DFT results

Crystal  Symmetry  System  Functional  Remark  Theoretical E_g [eV]
Fe3Pt4Si  I4/mmm  on the lattice of Fe3Co4Si  optB86b-vdW  -  0.00
AlFeRu2  #225  -0.8% isotropic strain within the (110) plane  HISS  not the ground state  0.00